Simulation summary

When Pt3Cu (Cmmm) is calculated with LDA, the near-Fermi-level density of states (DOS, window half-width ≈ 0.2 eV) is 0.860 states/eV per atom.